Computed values

Task: estimate the r²SCAN result for a Co dopant on a Cu site (6-fold site) in CaCu₄P₂ (R3̄m, #166) (sublattice concentration 1/16).
Answer: substitutional energy 0.5 eV